First-principles data

Q: What does RPBE//r²SCAN+rVV10 give for the reaction AlI* + F* + SiI4(g) → AlI2* + SiFI3(g) at a top Al atom (originally bonded to 5 F) on α-AlF3(11-20) slab (1.39 nm² surface cell) (remark: not checked against measurements; a state may be metastable)?
A: The reaction energy ΔE for taking up the ligand is 0.77 eV.

Task: estimate the RPBE//r²SCAN+rVV10 result for the reaction Zr(HCOO)3* + F* + HCOOH(g) → Zr(HCOO)4* + HF(g) at a top Zr atom (originally bonded to 6 F) on beta-ZrF4 (-111) (1.80 nm² surface cell) (remark: not checked against measurements; a state may be metastable).
Answer: reaction energy ΔE for taking up the ligand 0.36 eV

Q: What does ωB97M-V//r²SCAN+rVV10 give for the reaction Zr* + DME(g) → Zr(DME)* (DME = 1,2-dimethoxyethane) at a top Zr atom (originally bonded to 6 F; already out on the surface, 6.4 Å from its lattice site) on fluorinated monoclinic ZrO2(-111), with 18.0 F per nm² (in a rebuilt form of the surface, 1.33 nm² cell) (remark: not checked against measurements; includes a rearrangement of the surface; the surface has many rebuilt forms, and lower ones may exist; the surface is metastable, as it has a lower form)?
A: The reaction energy ΔE for taking up the ligand is -2.59 eV.

Task: estimate the HSE06-D3(BJ)//r²SCAN+rVV10 result for the reaction Mg(acnac)* + F* + Hacnac(g) → Mg(acnac)2* + HF(g) (acnac = 4-iminopent-2-en-2-olate) at a top Mg atom (originally bonded to 5 F) on MgF2 (110) (1.58 nm² surface cell) (remark: not checked against measurements; a state may be metastable).
Answer: reaction energy ΔE for taking up the ligand 1.10 eV

Task: estimate the RPBE//r²SCAN+rVV10 result for the reaction Ga* + F* + H2(g) → GaH* + HF(g) at a top Ga atom (originally bonded to 5 F) on 5-coordinated surface site of GaF3 (01-12) (2.01 nm² surface cell) (remark: not checked against measurements; a state may be metastable).
Answer: reaction energy ΔE for taking up the ligand 0.85 eV

Q: What does rev-vdW-DF2//r²SCAN+rVV10 give for the reaction Al(NH2)* + F* + NH3(g) → Al(NH2)2* + HF(g) at a top Al atom (originally bonded to 3 F and 3 O) on fluorinated α-Al2O3(0001), with 10.2 F per nm² (in a rebuilt form of the surface, 1.37 nm² cell) (remark: not checked against measurements; the surface has many rebuilt forms, and lower ones may exist)?
A: The reaction energy ΔE for taking up the ligand is 0.17 eV.

Q: What does HSE06-D3(BJ)//r²SCAN+rVV10 give for the reaction Mn* + Cl* + iPrOH(g) → Mn(OiPr)* + HCl(g) at a top Mn atom (originally bonded to 5 Cl) on MnCl2 (10-14) (1.58 nm² surface cell) (remark: not checked against measurements)?
A: The reaction energy ΔE for taking up the ligand is 0.59 eV.

Task: estimate the ωB97M-V//r²SCAN+rVV10 result for the reaction ZrI3* + F* + SiI4(g) → ZrI4* + SiFI3(g) at the added Zr atom (originally bonded to 6 F) on β-ZrF4(100) with one additional formula unit of ZrF4 (1.54 nm² surface cell) (remark: not checked against measurements).
Answer: reaction energy ΔE for taking up the ligand 0.32 eV

Task: estimate the HSE06-D3(BJ)//r²SCAN+rVV10 result for the reaction Ti(HCOO)2* + F* + HCOOH(g) → Ti(HCOO)3* + HF(g) at a top Ti atom (originally bonded to 4 O and 2 F) on (101) facet of anatase TiO2, fluorinated with 10.3 F per nm² (1.16 nm² surface cell) (remark: not checked against measurements).
Answer: reaction energy ΔE for taking up the ligand 0.39 eV

Task: estimate the RPBE//r²SCAN+rVV10 result for the reaction Sc* + F* + CH3COOH(g) → Sc(CH3COO)* + HF(g) at a top Sc atom (originally bonded to 5 F) on 5-coordinated surface site of ScF3 (100) (1.62 nm² surface cell) (remark: not checked against measurements; includes a rearrangement of the surface).
Answer: reaction energy ΔE for taking up the ligand -0.24 eV

Task: estimate the r²SCAN+rVV10 result for the reaction In(OH)2* + F* + H2O(g) → In(OH)3* + HF(g) at a top In atom (originally bonded to 6 F) on InF3(01-12) (1.17 nm² cell) (remark: not checked against measurements).
Answer: reaction energy ΔE for taking up the ligand 0.12 eV

Q: What does RPBE//r²SCAN+rVV10 give for the reaction Hf* + F* + H(Me2amd)(g) → Hf(Me2amd)* + HF(g) (Me2amd = N,N'-dimethylacetamidinate) at a top Hf atom (originally bonded to 6 F) on HfF4 (-111) (1.78 nm² surface cell) (remark: not checked against measurements)?
A: The reaction energy ΔE for taking up the ligand is 0.35 eV.